Calculated properties

The etch step (*O)2Si(OH)2 + HCl(g) → (*O)SiCl(OH)2 + *OH (HCl breaking the Si-O back bond) on amorphous SiO2 with 4.1 OH per nm² (at a site where one Si atom starts bonded to O at 1.60, O at 1.63, O at 1.64, O at 1.64 Å, 1.45 nm² cell) was studied in HSE06-D3(BJ)//r²SCAN+rVV10 (remark: not checked against measurements; one patch of a glass that a learned potential made; one site of one small amorphous model; the surface is metastable, as it has a lower form), where its E_ads before reaction (negative = bound) equals -0.36 eV, its reaction energy from the separated reactants to the product equals 0.00 eV and its energy of reaction at the most stable site found, referenced to the separated reactants equals -0.19 eV. The etch step (*Si)GeHCl2 + HF(g) → *SiH + GeHCl2F(g) (HF breaking the last Ge-Si back bond) on Si(111) with a monolayer of H (one on each outermost Si atom) (periodic slab with a lateral area of 1.15 nm²) was studied in RPBE//r²SCAN+rVV10 (remark: not checked against measurements), where its adsorption energy E_ads before reaction (negative = exothermic) equals -0.08 eV, its net energy change from isolated reactants to isolated products equals -0.37 eV, its E(adsorbed products) − E(separated reactants) equals -0.22 eV and its energy required to desorb the volatile reaction product equals -0.16 eV.